Q: What does RPBE give for the (001) face of ZrVGe (P4/nmm)?
A: The adsorption energy of C by RPBE is 2.13 eV.

Task: estimate the r2SCAN+rVV10 result for Lu2ZrN2 (P-3m1).
Answer: density 9.92 g/cm³, energy above competing phases 82 meV/atom, cohesive energy 6.56 eV/atom and states at Fermi level 0.32 per eV per atom

Q: What does r2SCAN+rVV10 give for CdGe11Se12 (Pmc21)?
A: The shear modulus is 16 GPa and the Young's modulus is 40 GPa.

Q: What does DFT-PBEsol give for the (111) face of Nd2NiSn (Cmcm) (non-spin-polarized)?
A: The work function is 3.58 eV.

Task: estimate the DFT (r2SCAN) result for WRu3 (P-6m2).
Answer: calculated band gap 0.00 eV

Q: What does DFT (r2SCAN) give for Ta3Ga2N2 (P-6m2)?
A: The density is 12.42 g/cm³, the energy above competing phases is 116 meV/atom, the cohesive energy is 6.36 eV/atom and the states at Fermi level is 0.28 per eV per atom.

Task: estimate the a search for hops corrected in HSE06 (with a learned potential, which alone relaxed some or all structures) result for AlVO3 (R-3) (ion: Cu, by: interstitial, directions: 1) (remark: here with no correction for the supercell's size).
Answer: migration barrier for interstitial Cu along the easiest path, by HSE06 1.70 eV

Task: estimate the DFT-PBEsol result for MgPdCd2 (P4/mmm).
Answer: bulk modulus 91 GPa

Q: What does RPBE give for the (001) face of Ta32GaSe7 (P4mm) (slab: large)?
A: The adsorption energy of H by RPBE is 0.13 eV, the adsorption energy of N by RPBE is 0.67 eV and the adsorption energy of H less that of N by RPBE is -0.54 eV.

Task: estimate the DFT (r2SCAN) result for the (105) face of V6TcRu (I4/mmm).
Answer: work function 3.83 eV

Task: estimate the DFT (r2SCAN) result for the (001) face of YTiSi (P4/nmm) (remark: on (001), C next to Y, H to Si and Y).
Answer: barrier to splitting gaseous CH4 in r2SCAN 1.06 eV, barrier to splitting adsorbed CH4 in r2SCAN 1.16 eV, transition-state energy for splitting CH4 in r2SCAN 1.06 eV and energy of CH4's fragments side by side in r2SCAN 0.29 eV

Q: What does the study of a defect (r2SCAN, against HSE06's band edges, with one trapped carrier's self-interaction removed) give for the point defect P_S in Li2HgAl2S5 (C2)?
A: The defect's formation energy in mid-gap, under the growth that favours it is 1.11 eV.

Q: What does r2SCAN+U give for Sr2CeIrO6 (P21/c)?
A: The density is 7.10 g/cm³, the energy above competing phases is 19 meV/atom and the states at Fermi level is 0.13 per eV per atom.

Q: What does r2SCAN+rVV10 give for the (10-14) face of La2SbS (R-3m)?
A: The work function is 2.97 eV.

Task: estimate the optB86b-vdW result for CuAu7(SeO3)8 (P1).
Answer: density 6.63 g/cm³ and energy above competing phases 44 meV/atom

Q: What does hybrid DFT (HSE06) give for Cu3PSe2S2 (Pmn21)?
A: The volume is 19.1 Å³ per atom.

Task: estimate the r2SCAN+rVV10 result for NbPo2 (C2/m).
Answer: density 9.71 g/cm³, energy above competing phases -48 meV/atom, cohesive energy 4.14 eV/atom and states at Fermi level 0.29 per eV per atom

Task: estimate the hybrid DFT (HSE06) result for GeO2 (germanium dioxide) (C2/c).
Answer: formation energy -1.65 eV per atom
In the lab, GeO2 (amorphous) shows a formation enthalpy of -128.3 kcal/mol (298 K, glass).

Task: estimate the hybrid DFT (HSE06) result for Cs4Na3CaSbTe3 (P4/nmm).
Answer: calculated least direct gap 2.42 eV and calculated band gap with spin-orbit coupling 2.24 eV

Q: What does an optimally tuned hybrid with spin-orbit coupling give for CdAl2Te4 (Pmn21)?
A: The calculated band gap is 2.30 eV.

Task: estimate the DFT (r2SCAN) result for the (010) surface of MnN (Cm).
Answer: adsorption energy of H by r2SCAN -0.77 eV

Task: estimate the r2SCAN+rVV10 result for the neutral point defect V_Bi in Bi5As11O23 (P1) (Bi-rich conditions).
Answer: formation energy 1.56 eV

Q: What does DFT (r2SCAN) give for Fe5Zn3Sb (I4/m)?
A: The volume is 14.4 Å³ per atom.

Task: estimate the DFT (r2SCAN) result for the (100) surface of CoPt (P4/nmm).
Answer: work function 4.80 eV